Simulation summary

At the PBEsol level, the P$_{\mathrm{Ge}}$ defect (site 4 of 4) in triclinic Si$_5$CGe$_4$ (space group P1) (1 in 12) (remark: doubtful: this method may have relaxed the cell to another structure than the given one) shows a mean density of states in a window of roughly ±0.4 eV centred on E$_F$ of 0.107 states/eV per atom. At the r2SCAN+SOC level, the Ti$_{\mathrm{Zr}}$ defect (site 2 of 3) in trigonal Al$_2$W$_3$Zr$_3$C$_4$ (space group P3m1) (1 in 12) shows a mean density of states in a window of roughly ±0.4 eV centred on E$_F$ of 0.398 states/eV per atom. At the BLYP level, the Hf$_{\mathrm{Ta}}$ defect (site 3 of 3) in rhombohedral VTiTa$_3$C$_5$ (space group R3m) (1 in 12) (remark: doubtful: the cells may differ in a second way, such as a distortion that only some of them made, so their differences needn't come from the stated change) shows a mean density of states in a window of roughly ±0.4 eV centred on E$_F$ of 0.338 states/eV per atom. According to r2SCAN+SOC, the Ta$_{\mathrm{Zr}}$ defect in trigonal In$_9$Zr$_2$ (space group P$\bar{3}$m1) (1 in 6) has a mean density of states in a window of roughly ±0.4 eV centred on E$_F$ of 0.406 states/eV per atom.